{"compound": "AgFeAs", "space_group": "P4/nmm, #129", "method": "GGA-PBE", "lowest optical phonon at the zone centre (negative if imaginary) [cm⁻¹]": 79.95}
{"compound": "Cu2InAlO4", "space_group": "P-3m1, #164", "method": "MACE-MPA-0+D3(BJ) (machine-learned potential)", "lowest optical phonon at the zone centre (negative if imaginary) [cm⁻¹]": 44.01}
{"compound": "Cs3HF2", "space_group": "Immm, #71", "method": "LDA", "lowest optical phonon at the zone centre (negative if imaginary) [cm⁻¹]": 46.72}
{"compound": "TiSnS4", "space_group": "Imma", "method": "GGA-PBEsol", "lowest optical phonon at the zone centre (negative if imaginary) [cm⁻¹]": -120.0}
{"compound": "Ta2VSi6", "space_group": "C222, #21", "method": "GGA-PBE", "lowest optical phonon at the zone centre (negative if imaginary) [cm⁻¹]": 115.8}
{"compound": "WAlN2", "space_group": "P3m1, #156", "method": "SevenNet-0 (machine-learned potential)", "lowest optical phonon at the zone centre (negative if imaginary) [cm⁻¹]": 103.0}
{"compound": "Al2CTe", "space_group": "R3m, #160", "method": "GGA-PBE", "lowest optical phonon at the zone centre (negative if imaginary) [cm⁻¹]": 110.3}
{"compound": "PtNiGeSi", "space_group": "Pmc2_1, #26", "method": "MACE-MPA-0 (machine-learned potential)", "lowest optical phonon at the zone centre (negative if imaginary) [cm⁻¹]": 76.12}